Relaxed structures from a DFT study of P on C's site at the Si core of the basal 90° Shockley partial in SiC (P63mc)

They can include metastable forms and reference structures, such as a clean host or a free molecule. Learned potentials proposed many of the starting structures, and made any amorphous part.

The defect in the dipole's cell (C447PSi448, charge +1), relaxed in r2SCAN:
896
Lattice="19.5304 -20.1947 -1.4829 17.7455 20.1947 1.5496 0 0 12.3107" pbc="T T T"
C 7.014 -2.98 -0.085
Si 5.337 -2.254 -0.104
C 19.11 -17.968 -0.036
Si 20.908 -17.344 -0.036
C 20.986 -15.451 -0.011
C 15.691 -15.422 -0.015
Si 17.466 -14.799 -0.009
Si 22.778 -14.828 -0.004
C 17.499 -12.907 0.013
C 22.814 -12.922 0.023
Si 15.736 -12.274 0.014
Si 21.041 -12.287 0.021
Si 26.388 -12.32 0.047
C 10.428 -10.414 0.023
C 15.734 -10.396 0.033
C 21.05 -10.391 0.041
Si 13.961 -9.777 0.033
Si 19.269 -9.76 0.041
Si 24.617 -9.752 0.05
C 8.647 -7.951 0.005
Si 10.419 -7.356 0.037
C 31.821 -5.322 0.03
Si 6.937 -4.853 -0.033
Si 28.184 -4.587 0.044
C 33.765 -2.815 -0.002
C 28.188 -2.603 0.038
Si 32.017 -2.147 -0.002
C 26.397 -10.4 0.054
C 13.939 -7.9 0.051
C 19.246 -7.864 0.061
C 24.614 -7.831 0.065
C 29.98 -7.841 0.06
Si 15.692 -7.258 0.061
Si 21.015 -7.233 0.068
Si 26.397 -7.184 0.067
C 10.411 -5.508 0.061
C 15.64 -5.375 0.086
C 20.959 -5.341 0.09
C 26.383 -5.251 0.08
Si 12.137 -4.819 0.085
Si 17.385 -4.727 0.092
Si 22.724 -4.696 0.1
C 12.082 -2.934 0.132
C 17.27 -2.835 0.117
C 22.592 -2.801 0.14
Si 15.474 -2.219 0.126
Si 20.768 -2.185 0.127
Si 26.213 -2.063 0.141
C 20.561 -0.302 0.143
Si 18.756 0.325 0.132
Si 10.32 -2.408 0.156
C 15.25 -0.334 0.153
Si 13.423 0.278 0.199
Si 24.034 0.377 0.196
C 25.838 -0.212 0.297
C 9.896 -0.574 0.452
C 8.31 -0.559 1.101
C 29.629 -0.191 1.303
C 4.443 -2.876 1.447
Si 7.891 -2.392 1.441
Si 2.722 -2.214 1.449
C 2.937 -0.318 1.41
Si 4.764 0.292 1.364
Si 31.425 0.393 1.426
C 4.941 2.183 1.429
Si 6.78 2.766 1.438
Si 18.252 -17.33 1.505
C 23.659 -15.471 1.531
C 18.33 -15.44 1.526
Si 14.835 -14.773 1.527
Si 20.113 -14.811 1.531
C 14.856 -12.892 1.549
Si 7.767 -7.35 1.538
C 7.78 -5.495 1.521
C 31.013 -2.758 1.532
Si 34.693 -2.184 1.528
Si 29.219 -2.049 1.53
C 34.895 -0.29 1.49
Si 36.698 0.336 1.5
C 31.59 2.279 1.497
Si 33.367 2.886 1.511
Si 28.163 3.033 1.527
C 6.821 4.675 1.494
C 28.177 4.876 1.541
Si 29.948 5.457 1.538
Si 10.434 10.424 1.548
C 15.803 12.309 1.529
C 21.101 12.284 1.533
Si 17.589 12.931 1.526
Si 22.873 12.887 1.534
Si 12.249 12.966 1.531
C 17.65 14.824 1.504
C 22.911 14.763 1.51
Si 14.113 15.481 1.504
Si 19.442 15.452 1.5
C 19.563 17.349 1.468
Si 17.823 17.996 1.469
C 20.151 -12.913 1.555
C 25.488 -12.947 1.578
Si 13.091 -12.268 1.55
Si 18.383 -12.282 1.556
Si 23.712 -12.297 1.567
C 13.087 -10.404 1.567
C 18.386 -10.393 1.576
C 23.724 -10.389 1.584
Si 11.312 -9.805 1.565
Si 16.611 -9.764 1.576
Si 21.94 -9.756 1.584
Si 27.291 -9.752 1.595
C 11.3 -7.944 1.577
C 16.585 -7.875 1.597
C 21.926 -7.85 1.602
C 27.297 -7.819 1.602
Si 13.051 -7.297 1.592
Si 18.347 -7.243 1.603
Si 23.703 -7.211 1.608
Si 29.083 -7.18 1.592
C 13.016 -5.424 1.619
C 18.288 -5.356 1.626
C 23.662 -5.308 1.628
C 29.099 -5.241 1.578
Si 9.542 -4.917 1.601
Si 14.747 -4.752 1.629
Si 20.044 -4.714 1.634
Si 30.934 -4.663 1.565
Si 25.441 -4.644 1.634
C 10.509 2.084 1.648
C 21.245 2.231 1.646
C 26.429 2.394 1.638
Si 12.302 2.768 1.647
Si 17.695 2.839 1.641
Si 22.981 2.881 1.646
C 12.236 4.671 1.604
C 17.612 4.727 1.612
C 22.919 4.763 1.61
Si 8.627 5.284 1.561
Si 14.02 5.33 1.603
Si 19.376 5.367 1.608
Si 24.661 5.435 1.596
C 8.636 7.217 1.556
C 13.993 7.238 1.579
C 19.339 7.259 1.583
C 24.642 7.303 1.577
C 29.953 7.323 1.558
Si 12.206 7.859 1.57
Si 17.558 7.88 1.578
Si 22.868 7.897 1.579
Si 28.179 7.925 1.562
C 12.21 9.773 1.551
C 17.552 9.771 1.557
C 22.856 9.767 1.562
Si 15.779 10.406 1.55
Si 21.089 10.398 1.556
Si 26.396 10.382 1.565
C 9.558 -3.087 1.666
C 14.647 -2.86 1.662
C 19.92 -2.822 1.661
C 25.347 -2.742 1.671
Si 12.864 -2.26 1.681
Si 18.112 -2.201 1.658
Si 23.473 -2.153 1.673
C 17.911 -0.316 1.672
C 23.213 -0.276 1.721
Si 16.098 0.309 1.684
Si 21.408 0.341 1.683
C 15.934 2.202 1.651
C 12.574 -0.378 1.764
Si 10.703 0.184 1.892
Si 26.622 0.552 1.883
Si 7.494 0.206 2.747
Si 28.836 0.56 2.801
C 5.623 -0.36 2.874
C 19.11 -17.968 3.041
Si 20.908 -17.344 3.041
Si 6.937 -4.853 3.045
C 7.014 -2.98 2.993
Si 5.337 -2.254 2.974
C 32.249 -0.261 2.976
Si 2.083 0.322 2.958
Si 34.05 0.353 3.02
C 7.687 2.104 2.967
C 2.246 2.213 2.981
C 34.211 2.242 3.047
C 29.008 2.402 3.04
Si 4.06 2.826 2.976
Si 30.77 2.95 3.043
Si 5.931 5.33 3.034
C 14.984 14.838 3.045
C 20.293 14.807 3.043
Si 22.075 15.422 3.04
Si 16.789 15.464 3.04
C 16.911 17.362 3.015
C 20.986 -15.45 3.066
C 15.691 -15.422 3.062
Si 17.466 -14.799 3.068
Si 22.778 -14.827 3.073
C 17.499 -12.907 3.09
C 22.815 -12.921 3.1
Si 15.736 -12.273 3.091
Si 21.041 -12.286 3.098
Si 26.389 -12.318 3.124
C 10.428 -10.414 3.101
C 15.734 -10.395 3.11
C 21.05 -10.39 3.118
C 26.398 -10.397 3.13
Si 13.961 -9.777 3.111
Si 19.27 -9.76 3.118
Si 24.618 -9.749 3.127
C 8.647 -7.951 3.083
C 13.938 -7.9 3.129
C 19.247 -7.863 3.138
C 24.615 -7.829 3.143
C 29.977 -7.829 3.129
Si 10.419 -7.356 3.115
Si 15.692 -7.258 3.138
Si 21.018 -7.231 3.144
Si 26.398 -7.18 3.144
C 10.411 -5.508 3.139
C 31.82 -5.319 3.104
Si 28.182 -4.581 3.113
C 33.751 -2.811 3.069
C 28.171 -2.604 3.075
Si 31.988 -2.148 3.053
Si 9.545 2.69 3.139
C 9.528 4.625 3.118
C 14.934 4.71 3.149
C 25.544 4.835 3.136
C 30.813 4.82 3.071
Si 11.32 5.294 3.133
Si 16.707 5.354 3.145
Si 22.027 5.384 3.145
Si 27.297 5.475 3.09
C 11.311 7.218 3.111
C 16.671 7.252 3.12
C 21.995 7.269 3.122
C 27.293 7.331 3.099
Si 9.531 7.859 3.095
Si 14.885 7.871 3.114
Si 20.219 7.885 3.119
Si 25.518 7.916 3.112
C 9.536 9.784 3.085
C 14.884 9.771 3.093
C 20.208 9.768 3.098
C 25.51 9.775 3.105
Si 13.108 10.412 3.087
Si 18.44 10.403 3.092
Si 23.737 10.388 3.098
C 13.132 12.325 3.07
C 18.46 12.299 3.069
C 23.739 12.26 3.079
Si 14.926 12.941 3.066
Si 20.237 12.918 3.067
C 15.639 -5.376 3.163
C 20.963 -5.338 3.167
C 26.384 -5.254 3.159
Si 12.137 -4.819 3.162
Si 17.385 -4.728 3.169
Si 22.73 -4.693 3.174
C 12.082 -2.934 3.21
C 17.267 -2.836 3.194
C 22.613 -2.798 3.205
Si 10.32 -2.408 3.233
Si 15.473 -2.219 3.203
Si 20.78 -2.185 3.198
Si 26.221 -2.071 3.212
C 15.248 -0.334 3.231
C 20.569 -0.303 3.217
Si 18.76 0.324 3.207
C 13.243 2.17 3.199
C 18.601 2.216 3.184
C 23.864 2.262 3.191
Si 15.015 2.818 3.184
Si 20.351 2.854 3.18
Si 25.565 2.976 3.175
C 20.273 4.739 3.151
Si 13.422 0.278 3.276
Si 24.041 0.374 3.273
C 25.841 -0.217 3.379
C 9.896 -0.574 3.53
C 8.31 -0.559 4.179
C 29.629 -0.189 4.371
Si 4.765 0.292 4.442
C 4.443 -2.876 4.525
Si 7.891 -2.392 4.519
Si 2.722 -2.214 4.527
Si 29.219 -2.047 4.544
C 2.937 -0.318 4.488
Si 31.424 0.393 4.497
C 4.941 2.183 4.506
Si 6.78 2.766 4.515
C 19.565 17.348 4.546
Si 17.827 17.996 4.546
C 18.018 19.892 4.52
Si 18.253 -17.329 4.582
C 23.659 -15.471 4.608
C 18.331 -15.439 4.603
Si 14.836 -14.771 4.604
Si 20.113 -14.811 4.608
C 14.857 -12.891 4.626
C 20.151 -12.912 4.632
Si 13.091 -12.269 4.628
Si 18.383 -12.281 4.633
Si 23.712 -12.297 4.644
C 13.087 -10.404 4.645
Si 11.312 -9.805 4.643
Si 7.767 -7.35 4.615
C 7.78 -5.495 4.598
Si 30.934 -4.663 4.637
C 31.012 -2.756 4.602
Si 34.693 -2.184 4.596
C 34.894 -0.29 4.562
Si 36.697 0.336 4.575
C 31.59 2.279 4.573
Si 33.367 2.886 4.587
Si 28.163 3.035 4.598
C 6.821 4.675 4.572
C 28.177 4.877 4.616
Si 8.627 5.284 4.639
Si 29.948 5.458 4.615
C 8.635 7.217 4.633
C 29.953 7.324 4.636
Si 12.205 7.86 4.647
Si 28.179 7.925 4.64
C 12.208 9.775 4.628
C 17.552 9.771 4.634
C 22.857 9.767 4.64
Si 10.432 10.431 4.621
Si 15.779 10.405 4.628
Si 21.089 10.397 4.633
Si 26.396 10.382 4.643
C 15.804 12.308 4.607
C 21.101 12.283 4.611
Si 17.59 12.93 4.604
Si 22.873 12.887 4.612
Si 12.248 12.969 4.605
C 17.651 14.823 4.582
C 22.91 14.763 4.588
Si 14.11 15.483 4.579
Si 19.443 15.451 4.577
C 25.488 -12.947 4.654
C 18.387 -10.393 4.652
C 23.724 -10.389 4.661
Si 16.611 -9.764 4.654
Si 21.94 -9.755 4.661
Si 27.291 -9.752 4.672
C 11.3 -7.944 4.654
C 16.585 -7.875 4.674
C 21.926 -7.85 4.68
C 27.297 -7.818 4.68
Si 13.051 -7.297 4.67
Si 18.347 -7.243 4.68
Si 23.703 -7.211 4.685
Si 29.083 -7.18 4.664
C 13.016 -5.424 4.697
C 18.289 -5.356 4.703
C 23.662 -5.309 4.706
C 29.099 -5.24 4.652
Si 9.542 -4.917 4.679
Si 14.747 -4.752 4.707
Si 20.044 -4.714 4.709
Si 25.441 -4.645 4.708
C 9.558 -3.087 4.744
C 14.647 -2.86 4.74
C 19.92 -2.821 4.73
C 25.347 -2.744 4.748
Si 18.113 -2.201 4.732
Si 23.473 -2.154 4.746
C 17.911 -0.316 4.746
C 10.509 2.084 4.726
C 15.934 2.202 4.727
C 21.245 2.231 4.724
C 26.429 2.394 4.715
Si 12.302 2.768 4.725
Si 17.695 2.838 4.717
Si 22.982 2.881 4.723
C 12.236 4.671 4.682
C 17.612 4.727 4.689
C 22.919 4.762 4.688
Si 14.02 5.33 4.681
Si 19.376 5.367 4.684
Si 24.661 5.434 4.674
C 13.992 7.239 4.656
C 19.339 7.259 4.66
C 24.642 7.302 4.655
Si 17.558 7.879 4.656
Si 22.868 7.897 4.656
Si 12.864 -2.26 4.759
C 12.574 -0.378 4.841
C 23.213 -0.277 4.798
Si 16.098 0.309 4.76
Si 21.408 0.341 4.759
Si 10.703 0.184 4.97
Si 26.62 0.552 4.96
Si 7.494 0.206 5.825
Si 28.838 0.58 5.858
C 5.623 -0.36 5.952
C 32.257 -0.258 6.048
Si 2.082 0.322 6.035
C 7.686 2.104 6.045
C 19.109 -17.968 6.119
Si 20.908 -17.344 6.119
C 20.986 -15.45 6.143
C 15.693 -15.419 6.139
Si 17.467 -14.797 6.146
Si 6.937 -4.853 6.122
C 7.014 -2.98 6.071
C 33.764 -2.814 6.139
C 28.188 -2.6 6.114
Si 5.338 -2.254 6.051
Si 32.017 -2.146 6.108
Si 34.055 0.355 6.094
C 2.245 2.213 6.058
C 34.213 2.243 6.123
C 29.01 2.413 6.112
Si 4.06 2.826 6.053
Si 30.773 2.956 6.117
C 30.814 4.823 6.148
Si 5.931 5.33 6.111
C 13.132 12.325 6.145
C 18.46 12.299 6.147
Si 14.927 12.941 6.141
Si 20.237 12.918 6.145
C 14.984 14.838 6.12
C 20.293 14.807 6.122
Si 22.075 15.422 6.118
Si 16.789 15.464 6.116
C 16.911 17.362 6.088
Si 22.778 -14.828 6.15
C 17.5 -12.906 6.168
C 22.814 -12.922 6.177
Si 15.737 -12.274 6.169
Si 21.041 -12.287 6.175
Si 26.388 -12.32 6.2
C 10.428 -10.415 6.179
C 15.735 -10.396 6.188
C 21.05 -10.391 6.195
C 26.397 -10.4 6.206
Si 13.961 -9.777 6.188
Si 19.269 -9.76 6.196
Si 24.617 -9.752 6.204
C 8.647 -7.951 6.16
C 13.939 -7.9 6.207
C 19.246 -7.864 6.216
C 24.614 -7.83 6.221
C 29.981 -7.841 6.198
Si 10.419 -7.356 6.193
Si 15.692 -7.258 6.216
Si 21.015 -7.233 6.221
Si 26.397 -7.183 6.222
C 10.411 -5.508 6.217
C 15.64 -5.375 6.241
C 20.96 -5.341 6.243
C 31.82 -5.321 6.178
C 26.383 -5.249 6.24
Si 12.137 -4.819 6.24
Si 17.385 -4.727 6.246
Si 22.724 -4.696 6.248
Si 28.186 -4.585 6.183
Si 9.545 2.69 6.217
C 9.528 4.625 6.196
C 14.934 4.71 6.226
C 20.272 4.74 6.228
C 25.545 4.832 6.215
Si 11.32 5.294 6.211
Si 16.708 5.353 6.222
Si 22.026 5.386 6.221
Si 27.299 5.47 6.169
C 11.311 7.218 6.188
C 16.671 7.252 6.198
C 21.994 7.27 6.199
C 27.294 7.328 6.178
Si 9.53 7.859 6.171
Si 14.885 7.871 6.192
Si 20.218 7.885 6.196
Si 25.518 7.915 6.19
C 9.536 9.784 6.159
C 14.884 9.771 6.17
C 20.208 9.768 6.176
C 25.511 9.774 6.183
Si 13.108 10.412 6.163
Si 18.44 10.403 6.169
Si 23.738 10.387 6.176
C 23.74 12.259 6.156
C 12.082 -2.934 6.288
C 17.27 -2.835 6.27
C 22.593 -2.801 6.27
Si 10.32 -2.408 6.311
Si 15.474 -2.219 6.28
Si 20.769 -2.185 6.27
Si 26.21 -2.066 6.284
C 15.25 -0.334 6.308
C 20.562 -0.302 6.29
Si 18.757 0.325 6.283
C 13.243 2.17 6.277
C 18.599 2.216 6.26
C 23.864 2.264 6.27
Si 15.016 2.818 6.261
Si 20.348 2.855 6.256
Si 25.568 2.973 6.253
Si 13.423 0.278 6.353
Si 24.033 0.376 6.35
C 25.837 -0.217 6.458
C 9.896 -0.574 6.607
C 8.31 -0.559 7.256
C 29.652 -0.14 7.427
Si 29.357 -1.972 7.455
Si 4.764 0.292 7.519
C 4.442 -2.876 7.602
Si 7.892 -2.392 7.597
Si 2.721 -2.214 7.605
C 2.936 -0.318 7.565
C 34.891 -0.289 7.641
Si 31.444 0.416 7.569
C 4.941 2.183 7.584
C 31.598 2.291 7.649
Si 6.78 2.766 7.593
C 6.821 4.675 7.649
C 19.563 17.349 7.623
Si 17.823 17.996 7.623
C 18.015 19.892 7.597
Si 18.254 -17.329 7.66
C 23.658 -15.472 7.686
C 18.332 -15.439 7.681
Si 14.836 -14.773 7.682
Si 20.114 -14.811 7.686
C 14.856 -12.892 7.704
C 20.152 -12.912 7.71
C 25.488 -12.947 7.732
Si 13.091 -12.269 7.706
Si 18.383 -12.281 7.711
Si 23.711 -12.299 7.721
C 13.087 -10.404 7.723
C 18.387 -10.393 7.73
C 23.722 -10.393 7.737
Si 11.312 -9.805 7.721
Si 16.611 -9.764 7.731
Si 21.938 -9.758 7.738
Si 27.29 -9.761 7.748
C 11.3 -7.944 7.732
Si 7.767 -7.35 7.693
Si 13.051 -7.297 7.748
Si 29.09 -7.212 7.731
C 7.78 -5.495 7.676
C 29.106 -5.279 7.714
Si 30.939 -4.671 7.712
C 31.052 -2.76 7.659
Si 34.688 -2.182 7.677
Si 36.696 0.336 7.653
Si 33.373 2.892 7.664
Si 28.169 3.024 7.68
C 28.179 4.868 7.697
Si 8.627 5.284 7.716
Si 29.949 5.455 7.693
C 8.636 7.217 7.71
C 13.993 7.238 7.734
C 19.339 7.259 7.738
C 24.642 7.302 7.732
C 29.953 7.321 7.714
Si 12.206 7.859 7.725
Si 17.558 7.88 7.733
Si 22.867 7.897 7.734
Si 28.179 7.924 7.718
C 12.21 9.773 7.705
C 17.552 9.771 7.712
C 22.856 9.767 7.717
Si 10.434 10.424 7.695
Si 15.779 10.406 7.706
Si 21.089 10.398 7.711
Si 26.396 10.382 7.721
C 15.803 12.309 7.685
C 21.101 12.283 7.689
Si 17.589 12.931 7.682
Si 22.873 12.887 7.69
Si 12.249 12.966 7.68
C 17.65 14.824 7.66
C 22.911 14.763 7.666
Si 14.113 15.481 7.654
Si 19.442 15.452 7.655
C 16.585 -7.875 7.752
C 21.921 -7.853 7.757
C 27.295 -7.83 7.756
Si 18.347 -7.243 7.758
Si 23.697 -7.218 7.762
C 13.016 -5.424 7.775
C 18.288 -5.356 7.781
C 23.653 -5.315 7.784
Si 9.542 -4.917 7.757
Si 14.748 -4.752 7.785
Si 20.044 -4.714 7.787
Si 25.426 -4.657 7.785
C 9.558 -3.087 7.821
C 14.648 -2.86 7.817
C 19.922 -2.821 7.81
C 25.289 -2.747 7.807
Si 12.864 -2.26 7.837
Si 18.113 -2.2 7.811
Si 23.427 -2.153 7.809
C 17.912 -0.315 7.825
Si 16.098 0.309 7.838
Si 21.395 0.344 7.833
C 10.509 2.084 7.803
C 15.934 2.202 7.805
C 21.24 2.234 7.8
C 26.434 2.383 7.795
Si 12.302 2.767 7.803
Si 17.695 2.839 7.795
Si 22.974 2.888 7.797
C 12.237 4.671 7.759
C 17.612 4.727 7.766
C 22.916 4.767 7.764
Si 14.02 5.33 7.759
Si 19.376 5.367 7.762
Si 24.66 5.435 7.75
C 12.575 -0.378 7.919
C 23.193 -0.273 7.871
Si 10.704 0.184 8.047
Si 26.61 0.541 8.042
Si 7.494 0.206 8.902
C 5.623 -0.36 9.03
Si 28.847 0.537 8.972
C 7.014 -2.98 9.149
Si 5.337 -2.254 9.129
C 32.247 -0.251 9.13
Si 2.081 0.322 9.113
C 7.686 2.104 9.123
C 2.245 2.213 9.136
Si 4.06 2.826 9.131
C 19.109 -17.968 9.197
Si 20.908 -17.344 9.197
C 20.986 -15.45 9.222
C 15.693 -15.419 9.218
Si 17.467 -14.797 9.223
Si 22.778 -14.828 9.229
C 17.5 -12.906 9.245
Si 15.737 -12.274 9.247
C 8.647 -7.951 9.238
Si 6.936 -4.853 9.2
C 33.75 -2.808 9.223
P 28.128 -2.551 9.218
Si 31.996 -2.135 9.207
Si 34.053 0.356 9.175
C 34.213 2.244 9.202
C 29.013 2.386 9.197
Si 30.774 2.948 9.2
C 30.813 4.818 9.227
Si 5.931 5.33 9.189
Si 27.298 5.47 9.245
Si 9.531 7.858 9.249
C 9.538 9.783 9.237
C 14.884 9.771 9.248
Si 13.108 10.411 9.242
Si 18.439 10.403 9.247
C 13.13 12.327 9.224
C 18.46 12.299 9.225
C 23.74 12.259 9.234
Si 14.926 12.942 9.22
Si 20.237 12.918 9.223
C 14.982 14.841 9.199
C 20.293 14.807 9.199
Si 22.074 15.422 9.196
Si 16.788 15.465 9.195
C 16.907 17.363 9.168
C 22.815 -12.922 9.255
Si 21.041 -12.288 9.254
Si 26.388 -12.321 9.279
C 10.428 -10.414 9.256
C 15.735 -10.396 9.266
C 21.05 -10.392 9.273
C 26.396 -10.402 9.285
Si 13.961 -9.777 9.266
Si 19.269 -9.761 9.274
Si 24.611 -9.762 9.282
C 13.939 -7.9 9.284
C 19.245 -7.864 9.294
C 24.601 -7.847 9.298
C 29.977 -7.838 9.284
Si 10.419 -7.356 9.27
Si 15.692 -7.258 9.293
Si 21.015 -7.234 9.3
Si 26.378 -7.22 9.3
C 10.411 -5.508 9.294
C 15.64 -5.375 9.319
C 20.959 -5.34 9.322
C 26.354 -5.301 9.315
C 31.818 -5.315 9.259
Si 12.137 -4.819 9.318
Si 28.175 -4.802 9.272
Si 17.385 -4.727 9.325
Si 22.722 -4.696 9.33
C 17.27 -2.835 9.349
C 18.599 2.217 9.339
C 23.849 2.28 9.345
Si 9.545 2.69 9.294
Si 15.016 2.818 9.339
Si 20.347 2.856 9.335
Si 25.563 2.974 9.33
C 9.528 4.625 9.274
C 14.934 4.709 9.304
C 20.272 4.74 9.306
C 25.543 4.833 9.289
Si 11.321 5.293 9.288
Si 16.708 5.353 9.3
Si 22.026 5.387 9.3
C 11.311 7.217 9.266
C 16.671 7.252 9.276
C 21.994 7.27 9.277
C 27.294 7.328 9.255
Si 14.885 7.871 9.27
Si 20.218 7.885 9.274
Si 25.518 7.915 9.267
C 20.208 9.768 9.253
C 25.511 9.774 9.261
Si 23.737 10.387 9.253
C 12.083 -2.934 9.365
C 22.598 -2.798 9.361
Si 10.32 -2.408 9.389
Si 15.475 -2.219 9.358
Si 20.769 -2.184 9.354
Si 25.94 -1.998 9.383
C 15.25 -0.334 9.386
C 20.562 -0.3 9.372
Si 13.423 0.278 9.431
Si 18.756 0.325 9.363
Si 23.988 0.405 9.427
C 13.243 2.17 9.354
C 25.768 -0.169 9.533
C 9.896 -0.574 9.685
C 8.31 -0.559 10.334
C 2.936 -0.318 10.643
C 29.67 -0.156 10.569
Si 4.764 0.292 10.597
Si 18.254 -17.329 10.739
C 4.442 -2.876 10.68
Si 7.892 -2.392 10.674
Si 2.721 -2.214 10.682
C 34.89 -0.289 10.72
Si 36.696 0.336 10.731
Si 31.452 0.411 10.669
C 4.941 2.183 10.662
C 31.599 2.289 10.733
Si 6.78 2.766 10.671
Si 33.373 2.892 10.745
C 6.821 4.675 10.727
C 17.649 14.824 10.737
C 22.91 14.763 10.743
Si 14.111 15.486 10.735
Si 19.442 15.452 10.733
C 19.562 17.349 10.701
Si 17.822 17.997 10.701
C 18.015 19.892 10.674
C 23.658 -15.472 10.764
C 18.331 -15.439 10.759
Si 14.836 -14.772 10.76
Si 20.113 -14.811 10.764
C 14.857 -12.892 10.782
C 20.151 -12.912 10.788
C 25.488 -12.948 10.811
Si 13.091 -12.269 10.783
Si 18.383 -12.282 10.789
Si 23.711 -12.3 10.801
C 13.087 -10.404 10.8
C 18.387 -10.393 10.809
C 23.722 -10.394 10.819
Si 11.312 -9.805 10.798
Si 16.611 -9.764 10.809
Si 21.938 -9.758 10.817
Si 27.29 -9.761 10.829
C 11.3 -7.944 10.809
C 16.585 -7.875 10.829
C 21.921 -7.853 10.836
C 27.295 -7.831 10.836
Si 7.767 -7.35 10.77
Si 13.051 -7.297 10.825
Si 18.346 -7.243 10.836
Si 23.697 -7.218 10.842
Si 29.089 -7.212 10.835
C 7.78 -5.495 10.753
C 29.106 -5.278 10.827
Si 9.542 -4.917 10.834
Si 30.94 -4.673 10.801
C 31.055 -2.763 10.784
Si 34.688 -2.182 10.758
Si 28.165 3.027 10.755
C 12.237 4.671 10.837
C 17.612 4.727 10.845
C 22.916 4.767 10.845
C 28.179 4.871 10.771
Si 8.627 5.283 10.794
Si 14.02 5.329 10.836
Si 19.376 5.367 10.841
Si 24.66 5.435 10.829
Si 29.949 5.455 10.771
C 8.636 7.216 10.788
C 13.993 7.238 10.812
C 19.339 7.259 10.816
C 24.642 7.302 10.81
C 29.953 7.322 10.791
Si 12.206 7.858 10.803
Si 17.558 7.88 10.811
Si 22.867 7.897 10.812
Si 28.179 7.925 10.795
C 12.209 9.773 10.783
C 17.551 9.771 10.79
C 22.856 9.767 10.795
Si 10.433 10.424 10.776
Si 15.779 10.406 10.783
Si 21.089 10.398 10.789
Si 26.397 10.382 10.798
C 15.803 12.309 10.762
C 21.101 12.284 10.766
Si 17.589 12.931 10.759
Si 22.873 12.887 10.767
Si 12.247 12.967 10.76
C 13.016 -5.424 10.852
C 18.288 -5.356 10.859
C 23.653 -5.315 10.862
Si 14.748 -4.752 10.862
Si 20.043 -4.714 10.866
Si 25.426 -4.658 10.87
C 9.558 -3.087 10.899
C 14.648 -2.86 10.895
C 19.922 -2.821 10.892
C 25.286 -2.749 10.933
Si 12.864 -2.26 10.914
Si 18.113 -2.2 10.89
Si 23.426 -2.152 10.922
Si 29.355 -1.979 10.922
C 17.911 -0.315 10.904
Si 16.098 0.309 10.916
Si 21.395 0.344 10.92
C 10.509 2.084 10.881
C 15.934 2.202 10.883
C 21.24 2.234 10.88
C 26.428 2.395 10.87
Si 12.302 2.767 10.88
Si 17.695 2.839 10.874
Si 22.974 2.889 10.881
C 12.575 -0.378 10.997
C 23.193 -0.272 10.958
Si 10.704 0.184 11.125
Si 26.613 0.554 11.111
Si 7.494 0.206 11.98
C 5.623 -0.36 12.107
Si 28.839 0.575 12.05
C 32.261 -0.259 12.218
Si 2.081 0.322 12.19
C 7.686 2.104 12.2
C 2.245 2.213 12.214
Si 4.06 2.826 12.209
C 16.907 17.363 12.246
Si 34.057 0.355 12.258
C 34.214 2.243 12.281
C 29.007 2.409 12.278
Si 30.772 2.953 12.279
C 30.813 4.821 12.305
Si 5.931 5.33 12.267
Si 27.299 5.471 12.323
C 11.311 7.217 12.344
C 27.294 7.329 12.332
Si 9.531 7.858 12.328
Si 14.885 7.871 12.347
Si 25.518 7.915 12.345
C 9.538 9.783 12.317
C 14.884 9.771 12.326
C 20.208 9.768 12.331
C 25.511 9.774 12.338
Si 13.108 10.411 12.32
Si 18.439 10.404 12.325
Si 23.737 10.387 12.331
C 13.13 12.327 12.302
C 18.46 12.299 12.302
C 23.74 12.259 12.312
Si 14.925 12.942 12.298
Si 20.237 12.918 12.3
C 14.982 14.841 12.277
C 20.293 14.807 12.277
Si 22.074 15.422 12.273
Si 16.788 15.465 12.272
C 13.243 2.17 12.432
C 18.599 2.217 12.417
C 23.862 2.265 12.422
Si 9.545 2.69 12.372
Si 15.016 2.818 12.417
Si 20.348 2.855 12.415
Si 25.565 2.977 12.408
C 9.528 4.625 12.351
C 14.934 4.709 12.382
C 20.272 4.74 12.385
C 25.544 4.835 12.368
Si 11.32 5.293 12.366
Si 16.707 5.354 12.378
Si 22.026 5.387 12.38
C 16.671 7.252 12.354
C 21.994 7.27 12.355
Si 20.218 7.885 12.352
C 18.015 19.892 13.752
